First-principles data

Calculations on Li_Ga in hexagonal gallium nitride with DFT-r2SCAN (remark: the spin is unsure; this charge state isn't settled) yield a μ_Li in the PAW sphere at defect charge state q = 0 of 0.03 μ_B.